Calculated properties

r²SCAN run on SrLu2HfO6 (space group R-3), +2% biaxial strain in the (0001) plane, other dimensions held finished: me* = 0.45 mₑ
v2-sregTM run on Zr2Nb2AlGa (space group I4mm) finished: electronic DOS in a window of about ±0.4 eV centered on the Fermi energy = 0.862 states/eV per atom
r²SCAN run on Y₂LaCaTe₄ (space group P2/m, monoclinic) finished: a-axis lattice constant = 7.714 angstrom, b-axis lattice constant = 4.428 angstrom, c lattice constant = 7.729 angstrom, ρ_calc = 5.776 g/cc, avg. NN distance rNN = 3.112 angstrom, conventional unit-cell parameter β = 109.2 degrees
r²SCAN run on K₂Na₄I₅Cl (space group C2/m, monoclinic) finished: me* = 0.33 mₑ
vdW-DF-C09 run on NiKO₆I (space group P312, trigonal), +2.4% strain applied along the [0001] axis (remark: doubtful) finished: reciprocal of the direction-averaged inverse hole effective mass = 4.211 mₑ
PET-MAD-S 1.6 (machine-learned potential) run on CdZnP₈ (space group P1̄, triclinic) (remark: without LO-TO splitting) finished: maximum zone-center phonon frequency (no LO-TO splitting) = 462 1/cm
HSE06 run on AlCo₅ (space group P4/mmm, tetragonal), in the Pt₅Al lattice finished: calculated band-gap energy = 0.00 eV
PBEsol run on CoVSi (space group Pnma, orthorhombic), biaxially strained by +2% in the (010) plane finished: calculated band-gap energy = 0.00 eV
LDA run on Au4TeSeS6 (space group P1) (remark: doubtful: it includes the strain energy of another functional's geometry) finished: heat of formation = 0.07 eV atom⁻¹
PBEsol run on SnPt₆Ta (space group P4/mmm, tetragonal), ε_biax = -4.5% in the (001) plane, all other strains zero finished: electronic DOS in a window of about ±0.2 eV centered on the Fermi energy = 0.554 states/eV per atom, E_strain = 130.7 meV/atom, direction-averaged in-plane stress σip (positive for tension) = -33.32 GPa
r²SCAN+rVV10+SOC run on C2H18ZnN2O12S2 (space group P-1), at 1 GPa finished: me* = 0.79 mₑ
LDA run on InCo₂Fe₂ (space group R3̄m, rhombohedral) finished: volume = 12.0 Å³/atom
r²SCAN+rVV10 run on SnSTe (space group P6̄m2, hexagonal) finished: volume = 26.5 Å³/atom
r²SCAN run on Ti3CoS6 (space group R3), R3 order with 55% unlike pairs finished: maximum site-projected spin moment = 1.949 μ_B, total-energy difference E − E(ordered R3̄) = 33.66 meV/atom
SCAN run on Be₄CsAs₂P (space group C2/m, monoclinic) (remark: doubtful: it includes the strain energy of another functional's geometry) finished: heat of formation = -0.31 eV atom⁻¹
HISS run on Al₃PtCo₂ (space group Cmmm, orthorhombic) finished: electronic DOS in a window of about ±0.2 eV centered on the Fermi energy = 0.203 states/eV per atom